Simulation summary

the gas-phase ligand exchange NbI5 + Al(CH3)2Cl → NbClI4 + Al(CH3)2I by collision-limit rate theory on PBE0-D3(BJ)//ωB97X-D3(BJ) (remark: not checked against measurements; no saddle was found, and the real rate may be far lower; one step's saddle wasn't found in DFT) -> log10 of the upper-bound bimolecular rate constant in cm³/(molecule·s) at 100 °C (high-pressure limit) -10.1, log10 of the upper-bound bimolecular rate constant in cm³/(molecule·s) at 200 °C (high-pressure limit) -9.9, log10 of the upper-bound bimolecular rate constant in cm³/(molecule·s) at 300 °C (high-pressure limit) -9.8, log10 of the upper-bound bimolecular rate constant in cm³/(molecule·s) at 400 °C (high-pressure limit) -9.8
gallium zinc oxide (amorphous, 1 Ga per 5 Zn), Zn atom (neighbours O at 1.90, 1.95 and 2.09 Å; H at 1.64 Å; nearest metal Zn at 2.92 Å; 1.64 Å from the defect) at an O vacancy holding one H (charge +1; as H on metal; the missing O was bonded to 5 Zn; nearest metals Zn at 1.9 Å, Zn at 2.3 Å, Zn at 2.3 Å, Zn at 2.4 Å and Zn at 2.7 Å) by r2SCAN ΔSCF (remark: not checked against measurements; a learned potential made the glass; without the cell's charged background, about 0.2 eV higher per unit of positive charge) -> Zn 2p BE shift vs. mean Zn BE of the defect-free film 0.18 eV
InGaZnO4 (IGZO) (space group P2/m, monoclinic), Ga on the Zn site next to a vacancy on the Zn sublattice (Ga_{Zn}–V_{Zn}), no cation disorder, net spin moment per supercell 1 μB in charge state +2 and 0 μB in charge state +1 by HISS (remark: one charge is never the lowest (negative U); this method missed its lab check) -> charge-state transition level (1+/2+) referenced to the VBM 1.58 eV, charge-state transition level (1+/2+) under the CBM 2.47 eV
ZnTe (space group F-43m), vacancy of Zn, net spin 1 μB at charge -1 and 0 μB at charge -2 by HISS (remark: from an extrapolated curve; such values missed their lab check) -> structural relaxation energy of the q = -1 state from the atomic positions of the q = -2 state 0.18 eV, SHR in charge state -1, from the geometry of charge state -2 17